a-SiO2 (4.1 OH/nm²), band of the O-H stretch of hydrogen-bonded OH bonded to Si (the highest in wavenumber of 3 such; one mode per cell) at the reacting site after the step O-H* + SiMe2(NMe2)2 → O-SiMe(NMe2)2* + CH4, lateral cell size 1.5 nm² / r²SCAN+rVV10 (remark: such values missed their lab check in r2SCAN+rVV10; one small patch, and a learned potential made the glass; the product may have lower forms) / harmonic frequency 3458 cm-1 / harmonic wavenumber ν̃ of the deuterated analogue (D instead of H) 2518 cm-1
fully H-covered Si(111) surface (one terminal H per first-layer Si), band of the antisymmetric Hf-N stretch of N bonded to two C and Hf (mixed with the rock of CH3 bonded to C; skeletal bend at N bonded to two C and Hf; one mode per cell) at the reacting site after the step Si-H* + Hf(NEtMe)4 → Si-Hf(NEtMe)3* + HNEtMe, lateral cell size 1.2 nm² / PBEsol (remark: the product may have lower forms) / harmonic frequency 569 cm-1